DFT results

crystal, symmetry, system, functional, remark, result
LiNbO3-type lithium tantalate, -, Rh-on-Li substitution, DD-RSH-CAM, a further charge may be stable, "maximum stable charge state, q_max 5 e; lowest stable net charge -2 e"
InAl3P4, P-43m, "Ge-on-Al substitution, alloy with ordered site occupancies", DD-RSH-CAM, a lower state may be missing; a further charge may be stable; this method missed its lab check, "maximum stable charge state, q_max 1 e"